Q: What does binary-encounter-Bethe (BEB) theory on Hartree-Fock orbitals with an ωB97M-V threshold give for gaseous Ga(GeH3)Cl2 (name: dichloro(germyl)gallium) (remark: this method missed its lab check)?
A: The maximum total electron-impact ionization cross section is 13.1 Å².

Task: estimate the binary-encounter-Bethe (BEB) theory on Hartree-Fock orbitals with an ωB97M-V threshold result for gaseous GeMe2(SiH3) (name: dimethyl(silyl)germanium) (remark: this method missed its lab check).
Answer: maximum total electron-impact ionization cross section 14.2 Å²

Q: What does binary-encounter-Bethe (BEB) theory on G0W0 levels//ωB97X-D3(BJ) give for gaseous NiI2 (name: nickel diiodide) (remark: not checked against measurements)?
A: The maximum total electron-impact ionization cross section is 13.6 Å² and the electron impact energy at maximum σ_ion is 61 eV.

Q: What does binary-encounter-Bethe (BEB) theory on Hartree-Fock orbitals with an ωB97M-V threshold give for gaseous Sr(allyl) (name: (allyl)strontium) (remark: this method missed its lab check)?
A: The maximum total electron-impact ionization cross section is 13.4 Å².

Q: What does binary-encounter-Bethe (BEB) theory on Hartree-Fock orbitals with an ωB97M-V threshold give for gaseous In(allyl)Me2 (name: (allyl)dimethylindium) (remark: this method missed its lab check)?
A: The maximum total electron-impact ionization cross section is 17.7 Å².

Q: What does binary-encounter-Bethe (BEB) theory on Hartree-Fock orbitals with an ωB97M-V threshold give for gaseous BMe2(NH3) (name: amminedimethylboron) (remark: this method missed its lab check)?
A: The maximum total electron-impact ionization cross section is 12.3 Å².

Q: What does binary-encounter-Bethe (BEB) theory on G0W0 levels//ωB97X-D3(BJ) give for gaseous Rh(MeCp) (name: (methylcyclopentadienyl)rhodium) (remark: not checked against measurements)?
A: The maximum total electron-impact ionization cross section is 24.1 Å² and the electron impact energy at maximum σ_ion is 70 eV.

Q: What does binary-encounter-Bethe (BEB) theory on Hartree-Fock orbitals with an ωB97M-V threshold give for gaseous SiH(NHtBu) (name: (tert-butylamido)hydridosilicon) (remark: this method missed its lab check)?
A: The maximum total electron-impact ionization cross section is 16.5 Å².

Task: estimate the binary-encounter-Bethe (BEB) theory on Hartree-Fock orbitals with an ωB97M-V threshold result for gaseous Rh(NH3) (name: amminerhodium) (remark: not checked against measurements).
Answer: maximum total electron-impact ionization cross section 11.3 Å²

Task: estimate the binary-encounter-Bethe (BEB) theory on Hartree-Fock orbitals with an ωB97M-V threshold result for gaseous BMe2(OH2) (name: aquadimethylboron) (remark: this method missed its lab check).
Answer: maximum total electron-impact ionization cross section 11.1 Å²

Task: estimate the binary-encounter-Bethe (BEB) theory on G0W0 levels//ωB97X-D3(BJ) result for gaseous Ru(dmbd)(CO)3 (name: tricarbonyl(2,3-dimethylbutadiene)ruthenium) (remark: not checked against measurements).
Answer: maximum total electron-impact ionization cross section 31.3 Å² and electron impact energy at maximum σ_ion 78 eV

Task: estimate the binary-encounter-Bethe (BEB) theory on G0W0 levels//ωB97X-D3(BJ) result for gaseous SnF2Br (name: bromodifluorotin) (remark: this method missed its lab check).
Answer: maximum total electron-impact ionization cross section 9.58 Å²

Task: estimate the binary-encounter-Bethe (BEB) theory on Hartree-Fock orbitals with an ωB97M-V threshold result for gaseous NHBr (name: bromohydridonitrogen) (remark: this method missed its lab check).
Answer: maximum total electron-impact ionization cross section 5.97 Å²

Task: estimate the binary-encounter-Bethe (BEB) theory on G0W0 levels//ωB97X-D3(BJ) result for gaseous ReO3 (name: rhenium trioxide) (remark: not checked against measurements).
Answer: maximum total electron-impact ionization cross section 8.90 Å² and electron impact energy at maximum σ_ion 93 eV

Q: What does binary-encounter-Bethe (BEB) theory on Hartree-Fock orbitals with an ωB97M-V threshold give for gaseous BCl2(NHMe) (name: dichloro(methylamino)borane) (remark: this method missed its lab check)?
A: The maximum total electron-impact ionization cross section is 12.5 Å².

Task: estimate the binary-encounter-Bethe (BEB) theory on G0W0 levels//ωB97X-D3(BJ) result for gaseous IF6 (name: iodine hexafluoride) (remark: this method missed its lab check).
Answer: maximum total electron-impact ionization cross section 10.7 Å²

Task: estimate the binary-encounter-Bethe (BEB) theory on G0W0 levels//ωB97X-D3(BJ) result for gaseous WCl5(NiPr2) (name: pentachloro(diisopropylamido)tungsten) (remark: not checked against measurements).
Answer: maximum total electron-impact ionization cross section 42.2 Å² and electron impact energy at maximum σ_ion 70 eV

Q: What does binary-encounter-Bethe (BEB) theory on G0W0 levels//ωB97X-D3(BJ) give for gaseous Cr(CO)5(PH3) (name: pentacarbonyl(phosphine)chromium) (remark: not checked against measurements)?
A: The maximum total electron-impact ionization cross section is 24.1 Å² and the electron impact energy at maximum σ_ion is 88 eV.

Task: estimate the binary-encounter-Bethe (BEB) theory on G0W0 levels//ωB97X-D3(BJ) result for gaseous IrH(PF3)2 (name: hydridobis(trifluorophosphine)iridium) (remark: not checked against measurements).
Answer: maximum total electron-impact ionization cross section 19.3 Å² and electron impact energy at maximum σ_ion 94 eV

Q: What does binary-encounter-Bethe (BEB) theory on Hartree-Fock orbitals with an ωB97M-V threshold give for gaseous SnF2(NH2)2 (name: diamidodifluorotin) (remark: this method missed its lab check)?
A: The maximum total electron-impact ionization cross section is 9.41 Å².

Task: estimate the binary-encounter-Bethe (BEB) theory on Hartree-Fock orbitals with an ωB97M-V threshold result for gaseous SnF(NH2)3 (name: triamidofluorotin) (remark: this method missed its lab check).
Answer: maximum total electron-impact ionization cross section 11.6 Å²

Task: estimate the binary-encounter-Bethe (BEB) theory on G0W0 levels//ωB97X-D3(BJ) result for gaseous MoF4Cl (name: chlorotetrafluoromolybdenum) (remark: not checked against measurements).
Answer: maximum total electron-impact ionization cross section 11.8 Å² and electron impact energy at maximum σ_ion 102 eV

Task: estimate the binary-encounter-Bethe (BEB) theory on Hartree-Fock orbitals with an ωB97M-V threshold result for gaseous SeH(NH2) (name: amidohydridoselenium) (remark: this method missed its lab check).
Answer: maximum total electron-impact ionization cross section 7.10 Å²

Q: What does binary-encounter-Bethe (BEB) theory on Hartree-Fock orbitals with an ωB97M-V threshold give for gaseous GeMe2Et (name: ethyldimethylgermanium) (remark: this method missed its lab check)?
A: The maximum total electron-impact ionization cross section is 15.3 Å².

Task: estimate the binary-encounter-Bethe (BEB) theory on Hartree-Fock orbitals with an ωB97M-V threshold result for gaseous Ga(OiPr)2 (name: diisopropoxogallium) (remark: this method missed its lab check).
Answer: maximum total electron-impact ionization cross section 21.2 Å²

Task: estimate the binary-encounter-Bethe (BEB) theory on Hartree-Fock orbitals with an ωB97M-V threshold result for gaseous AlCl(NMe2) (name: chloro(dimethylamido)aluminium) (remark: this method missed its lab check).
Answer: maximum total electron-impact ionization cross section 13.7 Å²

Q: What does binary-encounter-Bethe (BEB) theory on Hartree-Fock orbitals with an ωB97M-V threshold give for gaseous GeCl(OH) (name: chloro(hydroxo)germanium) (remark: this method missed its lab check)?
A: The maximum total electron-impact ionization cross section is 7.94 Å².

Task: estimate the binary-encounter-Bethe (BEB) theory on G0W0 levels//ωB97X-D3(BJ) result for gaseous BaCl (name: barium monochloride) (remark: this method missed its lab check; too low, as an outer core shell is left out).
Answer: maximum total electron-impact ionization cross section 10.4 Å²

Q: What does binary-encounter-Bethe (BEB) theory on G0W0 levels//ωB97X-D3(BJ) give for gaseous Ir(PF3) (name: (trifluorophosphine)iridium) (remark: not checked against measurements)?
A: The maximum total electron-impact ionization cross section is 13.6 Å² and the electron impact energy at maximum σ_ion is 84 eV.

Q: What does binary-encounter-Bethe (BEB) theory on G0W0 levels//ωB97X-D3(BJ) give for gaseous Si2H4 (name: disilene) (remark: this method missed its lab check)?
A: The maximum total electron-impact ionization cross section is 9.68 Å².

Task: estimate the binary-encounter-Bethe (BEB) theory on G0W0 levels//ωB97X-D3(BJ) result for gaseous Nb(NtBu)H2 (name: (tert-butylimido)dihydridoniobium) (remark: not checked against measurements).
Answer: maximum total electron-impact ionization cross section 21.0 Å² and electron impact energy at maximum σ_ion 69 eV

Task: estimate the binary-encounter-Bethe (BEB) theory on G0W0 levels//ωB97X-D3(BJ) result for gaseous MoOCl(OEt) (name: chloro(ethoxo)oxomolybdenum) (remark: not checked against measurements).
Answer: maximum total electron-impact ionization cross section 17.2 Å² and electron impact energy at maximum σ_ion 79 eV